Calculated properties

- YAG (Y3Al5O12) (Ia-3d), C on O's site: r2SCAN (remark: this charge state isn't settled) Bader charge of the C atom in charge state +6 2.32 e
- cubic Zn₄SeS₃ (P4̄3m, cubic), C_{S}, alloy with an ordered atomic arrangement: r2SCAN (remark: this charge state isn't settled) Bader charge of the C atom in charge state +2 -0.79 e